Simulation summary

When 4-atom Ag nucleus on a substrate-free MoS<sub>2</sub> monolayer with one S vacancy for every 16 top S sites (lowest-energy isomer identified, without surface reaction) is calculated with GGA-PBEsol (remark: the same calculation in r2SCAN+rVV10 missed its lab check), the E<sub>form</sub> per atom (vs. bulk metal) is 0.98 eV and the cohesive energy per atom of the adsorbed cluster, including its bonding to the surface, vs. free atoms (positive = bound) is 2.11 eV.

We ran binary-encounter-Bethe (BEB) theory on Hartree-Fock orbitals with an ωB97M-V threshold on gaseous PtCl(CO) (name: carbonylchloroplatinum) (remark: not checked against measurements; Hartree-Fock's electronic state may differ from DFT's) and found that its 100 eV total electron ionisation (EI) cross-section is 11.1 Å², its 200 eV total electron ionisation (EI) cross-section is 9.09 Å², its 500 eV total electron ionisation (EI) cross-section is 5.49 Å² and its 1000 eV total electron ionisation (EI) cross-section is 3.37 Å².

We ran HSE06-D3(BJ)//r2SCAN+rVV10 on the reaction SiH2Cl2(g) → SiHCl2* + H* (dissociative adsorption) at the two atoms of one dimer (bare Si and bare Si) on clean Si<sub>0.75</sub>Ge<sub>0.25</sub>(001)-(2×1) surface, pseudomorphically strained to Si (−1.0% strain) (2.36 nm² surface cell) (remark: r2SCAN+rVV10 missed its lab check on barriers; one random arrangement of the alloy) and found that its activation barrier relative to the adsorbed state is 0.36 eV, its saddle-point energy relative to the separated reactants is -0.22 eV, its reverse reaction barrier is 2.34 eV and its overall barrier height, largest energy difference between any state and a later, higher one is 0.36 eV.

When Ge (space group Fd-3m, cubic) (relaxed shear on the (111) plane in the [11-2] direction at a fixed hydrostatic pressure of −2 GPa, stress and strain measured from equilibrium at that pressure) is calculated with r²SCAN, the relative volume change at 1.4% shear strain is 0.0 %, the relative volume change at 3.5% shear strain is 0.0 %, the relative volume change at 7% shear strain is 0.0 %, the relative volume change at 10.5% shear strain is 0.0 %, the relative volume change at 14% shear strain is 0.0 % and the relative volume change at 17.5% shear strain is -0.2 %.